## Tl5AgI4Br2 (space group Amm2)
r2SCAN+rVV10 results
ΔEf: -0.64 eV atom⁻¹

## CrVI4 (space group P-1)
r2SCAN+U+rVV10 results
hole effective mass at 7° from [101]: 0.86 mₑ
hole effective mass at 9° from [10−1]: 13 mₑ

## Nb3Se4S2 (space group P3m1)
hybrid DFT (HSE06) results
calculated band-gap energy: 0.00 eV

## C10H16Ag2Br4N4 (space group P2_1/c)
r2SCAN + SOC results
hole-band spin splitting: 0.00 meV
valence-band spin-splitting coefficient α: 0.00 eV Å
magnitude of the conduction-band spin splitting: 0.00 meV
conduction band spin splitting parameter αc: 0.00 eV Å

## Y2MnIr3P4 (space group P-4m2)
DFT (r2SCAN) results
DOS(EF) (with SOC): 0.32 per eV per atom
cohesive energy including spin-orbit coupling: 5.47 eV atom⁻¹

## Nb4GaB2P (space group P-6m2)
DFT (r2SCAN) results
cell volume per atom: 14.7 A^3/atom

## TaSeS (space group R3m)
r2SCAN+rVV10 results
unscreened plasma energy of the conduction electrons: 2.19 eV
lowest of the three principal unscreened plasma energies: 0.46 eV
lowest plasmon energy ħω_pl: 0.77 eV
onset of interband transitions: 1.32 eV
energy width of the transparent range above the plasmon: 0.55 eV
solar absorptance of an opaque sample: 70 %

## MgNi6Sn (space group P-6m2)
DFT (r2SCAN) results
modulus of elasticity in shear: 64.5 GPa
Young modulus: 171 GPa
Poisson's ratio ν: 0.32
crystallographic density Dx: 8.40 g/cm3
incompressibility K: 161 GPa
universal anisotropy factor AU: 0.28